Calculated properties

Within HSE06, Si on C's site next to a vacancy of C in C (space group Fd-3m) (charge 0, spin 1, about D3d symmetry, nucleus: C with 4 C at 1.52 to 1.55 Å, 1.52 Å from the atom with the most spin, mean of 12 alike) is found to have a smallest-magnitude principal value of the ¹³C hyperfine tensor of -0.60 MHz, a ¹³C hyperfine tensor eigenvalue with the second-largest absolute value of -3.29 MHz, a ¹³C hyperfine tensor eigenvalue with the largest absolute value of -4.02 MHz and a core contribution to A_iso(¹³C) of -0.72 MHz.
Within HSE06, Mo on Si's site in 4H-SiC (space group P63mc) (4H polytype, charge 0, spin 1, on the quasi-cubic site of Si, about C3v symmetry, nucleus: C with 4 Si at 1.87 to 1.90 Å, 4.76 Å from the atom with the most spin, mean of 6 alike) is found to have a smallest-magnitude principal value of the ¹³C hyperfine tensor of 1.06 MHz, a ¹³C hyperfine tensor eigenvalue with the second-largest absolute value of 1.07 MHz, a ¹³C hyperfine tensor eigenvalue with the largest absolute value of 1.59 MHz and a core contribution to A_iso(¹³C) of 0.04 MHz.